DFT results

At the HSE06 ΔSCF on r2SCAN geometries level, a Ga atom (with a share of the trapped electrons; neighbours O at 1.87, 1.91 and 1.96 Å; nearest metal Zn at 2.61 Å; 1.46 Å from the defect) at an O vacancy (charge 0; the missing O was bonded to 1 In, 1 Ga and 1 Zn; nearest metals Ga at 1.5 Å, Zn at 1.7 Å, In at 2.1 Å, Ga at 2.8 Å and Ga at 3.3 Å) in low-density non-crystalline InGaZnO₄ (mass density 5.53 g/cm³) (remark: not checked against measurements; a learned potential made the glass) shows a ΔBE(Ga 2p) relative to the Ga mean in the defect-free film of -0.06 eV.